First-principles data

CdI [Pnnm] / r2SCAN+rVV10 / ρ: 5.73 g/cm3 / cohesive energy per atom: 1.86 eV/atom
(101̄2)-oriented AcZnIn surface [P6₃mc] / r2SCAN+rVV10 / specific surface energy: 1.00 J m⁻²
kesterite copper zinc germanium sulfide / AMSET without the carriers' screening of phonons (r2SCAN's bands fitted to HSE06's, with spin-orbit coupling) / AMSET hole drift mobility at T = 600 K: 21 cm²/(V s) / AMSET power factor S²σ at optimal hole doping at 600 K: 29.5 μW/(cm K²) / S (AMSET, p = 10¹⁹ cm⁻³, T = 600 K): 485 uV/K / figure of merit zT at 600 K and optimal hole doping, using an assumed value of κ_l: 0.96 / AMSET hole mobility along the second-best axis at 600 K: 20 cm²/(V s) / intrinsic hole–polar-phonon scattering rate at 600 K: 87.5 per ps
silicon diselenide (SiSe₂) [I4̄2d] / r2SCAN / B_0: 25 GPa